[rSCAN] CuZnTe2 [Pmc21, no. 26]: density of states within about 0.2 eV of the Fermi energy = 0.568 states/eV per atom
[GGA-PBE] PdNi3 [Cmmm]: density of states within about 0.2 eV of the Fermi energy = 1.676 states/eV per atom, spin polarisation near the Fermi level = -80.15 %, Voigt–Reuss–Hill shear modulus = 82.07 GPa, VRH-averaged elastic modulus E = 214.4 GPa, maximum atom-resolved spin moment = 0.748 μ_B, polycrystalline Poisson's ratio ν (Hill average) = 0.306
[GGA-PBEsol] In4P2NSb [R3m, no. 160], +1% (0001) biaxial strain: density of states within about 0.2 eV of the Fermi energy = 0.126 states/eV per atom, elastic strain energy = 1.590 meV per atom, average in-plane normal stress (+ tensile, − compressive) = 1.099 GPa
[LDA (VWN)] Ti2S3Se [P3m1, no. 156], -2.4% (0001) biaxial strain: density of states within about 0.2 eV of the Fermi energy = 0.305 states/eV per atom
[GGA-PBEsol] MgFeO2 [P4/mmm, no. 123]: density of states within about 0.2 eV of the Fermi energy = 0.444 states/eV per atom, average v_F = 3.902 10⁵ m/s, spin polarisation near the Fermi level = -59.39 %, maximum atom-resolved spin moment = 2.633 μ_B
[GGA-PBE] Ni2Ge [P63/mmc, no. 194], +1% (0001) biaxial strain: density of states within about 0.2 eV of the Fermi energy = 0.638 states/eV per atom, elastic strain energy = 2.629 meV per atom, average in-plane normal stress (+ tensile, − compressive) = 3.840 GPa
[MS2] ZnPtP2 [R3m, no. 160]: density of states within about 0.2 eV of the Fermi energy = 0.427 states/eV per atom, average v_F = 6.541 10⁵ m/s
[vdW-DF2] PtSbSe3 [C2/m, no. 12]: density of states within about 0.2 eV of the Fermi energy = 0.493 states/eV per atom
[LAK] Ag4SrCS [P-6m2, no. 187]: density of states within about 0.2 eV of the Fermi energy = 0.138 states/eV per atom
[r²SCAN] MgZnCu [Imma, no. 74]: density of states within about 0.2 eV of the Fermi energy = 0.216 states/eV per atom
[GGA-PBEsol] Na2CoNiO4 [P-3m1, no. 164], -0.8% (0001) biaxial strain: density of states within about 0.2 eV of the Fermi energy = 0.391 states/eV per atom, spin polarisation near the Fermi level = 78.97 %, maximum atom-resolved spin moment = 0.734 μ_B, elastic strain energy = 1.444 meV per atom, average in-plane normal stress (+ tensile, − compressive) = -2.716 GPa
[r2SCAN+D4] Se [C2/m, no. 12] (remark: doubtful: the k-mesh, or the interpolation on it, may be too coarse): density of states within about 0.2 eV of the Fermi energy = 0.112 states/eV per atom
[rev-vdW-DF2] Sb2B3N5 [Fmm2]: density of states within about 0.2 eV of the Fermi energy = 0.284 states/eV per atom
[r²SCAN] Nb2WMo2 [R-3m], -3% biaxial strain in the (0001) plane: density of states within about 0.2 eV of the Fermi energy = 0.489 states/eV per atom, average in-plane normal stress (+ tensile, − compressive) = -8.975 GPa
[GGA-PBEsol] ZrVMo2Si4 [Pmm2, no. 25], at the lattice parameters of ZrTiMo2Si4: density of states within about 0.2 eV of the Fermi energy = 0.587 states/eV per atom
[RPBE] beta-NiZn [Pm-3m, no. 221]: density of states within about 0.2 eV of the Fermi energy = 0.611 states/eV per atom, average v_F = 4.626 10⁵ m/s
[r²SCAN] ZnY6Ag [P-6m2], on the lattice of MgY6Ag: density of states within about 0.2 eV of the Fermi energy = 1.000 states/eV per atom
[GGA-PBE] MnFeCoPd [Amm2, no. 38], +1.5% (001) biaxial strain: density of states within about 0.2 eV of the Fermi energy = 0.842 states/eV per atom, spin polarisation near the Fermi level = -60.77 %, maximum atom-resolved spin moment = 3.604 μ_B, elastic strain energy = 4.904 meV per atom, average in-plane normal stress (+ tensile, − compressive) = 3.934 GPa
[GGA-PBEsol] GeScInSe4 [I-4m2, no. 119], -1% strain applied along the [001] axis (remark: doubtful): density of states within about 0.2 eV of the Fermi energy = 0.205 states/eV per atom
[r²SCAN] Cr3Co3Ge2 [P-6m2, no. 187]: density of states within about 0.2 eV of the Fermi energy = 0.994 states/eV per atom
[PW91] TiTaNbMo3 [Cmm2, no. 35], shear strain of +2.25% between the [001] and [010] directions: density of states within about 0.2 eV of the Fermi energy = 0.961 states/eV per atom
[GGA-PBE] 211 MAX phase Nb2AlC, -1.5% (0001) biaxial strain: density of states within about 0.2 eV of the Fermi energy = 0.395 states/eV per atom, elastic strain energy = 6.808 meV per atom, average in-plane normal stress (+ tensile, − compressive) = -4.973 GPa
[LAK] LiIn [R-3m, no. 166]: density of states within about 0.2 eV of the Fermi energy = 0.417 states/eV per atom, average v_F = 9.745 10⁵ m/s
[MS2] In2PSb [Cm, no. 8], -1.5% (001) biaxial strain: density of states within about 0.2 eV of the Fermi energy = 0.398 states/eV per atom